First-principles data

GGA-PBE predicts that BaSi6N8 (Imm2) (+1% biaxial strain in the (100) plane) has a direction-averaged hole mass mh (harmonic mean) of 1.662 m_e, an energy relative to the unstrained structure of 2.557 meV/atom and an average in-plane normal stress (+ tensile, − compressive) of 3.459 GPa. GGA-PBE gives AgSbTi2O6 (R3) (-2.25% biaxial strain in the (0001) plane, other dimensions held) a direction-averaged hole mass mh (harmonic mean) of 1.479 m_e, an energy relative to the unstrained structure of 11.32 meV/atom and an average in-plane normal stress (+ tensile, − compressive) of -5.855 GPa. optB88-vdW gives rhombohedral Li₂TaNbO₆ (R3) (uniaxially strained by -3% along [0001], zero transverse strain) (remark: doubtful) a direction-averaged hole mass mh (harmonic mean) of 2.761 m_e. GGA-PBEsol predicts that orthorhombic Ba₃HfTi₂O₉ (Amm2) ([001] axis strained uniaxially by +2%) (remark: doubtful) has a direction-averaged hole mass mh (harmonic mean) of 1.591 m_e.